Computed values

Within ωB97M-V//r2SCAN+rVV10, the reaction Si2H5* → SiH* + SiH4(g) (elimination from an adsorbed fragment; the group's SiH3 leaves with one of its own H atoms) at two bonded surface atoms (Ge-Si2H5 and Ge-H) on H-terminated Si(110) except at the reaction site (1.25 nm² slab cell) (remark: not checked against measurements) is found to have a reaction energy including product desorption of 2.13 eV.

the surface reaction CH3CH(CH3)NC(CH3)N(ads) + O(ads) → CH3C(CH3)NC(CH3)N(ads) + OH(ads) on Cu(111) was studied in optB88-vdW//rev-vdW-DF2 (remark: not checked against measurements), where its reaction energy with each species adsorbed separately equals -0.12 eV.

Within r2SCAN+rVV10, the reaction O-H* + Ru(EtCp)(dmpd) → O-Ru(EtCp)* + Hdmpd (Ru(EtCp)(dmpd) = (2,4-dimethylpentadienyl)(ethylcyclopentadienyl)ruthenium) on non-crystalline Al2O3 with 7.2 surface OH groups per square nanometer (lateral cell area: 1.11 nm²) (remark: not checked against measurements; one patch of a glass that a learned potential made; the slab has a lower form) is found to have a ΔE, separated reactants → adsorbed products of -0.35 eV, a ΔE_rxn (separated reactants → separated products) of 0.73 eV and a desorption energy E_des of the gas-phase product of 1.08 eV.

the fragmentation of adsorbed SiICH2CHCH2 into CH2CHCH2 and SiI adspecies on Si-terminated CoSi2(111) was studied in RPBE//rev-vdW-DF2 (remark: not checked against measurements), where its reaction energy with each species adsorbed separately equals -0.21 eV.